DFT results

Task: estimate the r2SCAN+U result for CoI$_2$O$_8$ (space group #40).
Answer: rigidity modulus 23 GPa and Young's modulus E 61 GPa